Simulation summary

With DFT (r2SCAN), we obtain for a (110)-oriented surface of LaGaSe2 (space group Cmcm) (8.2 Å thin film) a γ_surf of 0.54 J/m^2.
Calculations on a (110)-oriented surface of Pt3AuZn4 (space group P4/mmm) (6.0 Å thin film) with WC (remark: doubtful: it includes the strain energy of another functional's geometry) yield a γ_surf of 1.98 J/m^2.
Calculations on a (110)-oriented surface of KNaPdSe2 (space group Cmc21) (10.7 Å thin film) with DFT (r2SCAN) (remark: doubtful: it includes the strain energy of another functional's geometry) yield a γ_surf of 0.84 J/m^2.
With PET-OMAD-S (machine-learned potential), we obtain for a (10-10)-oriented surface of Ta2NbP3 (space group R32) (6.6 Å thin film) a γ_surf of 2.51 J/m^2.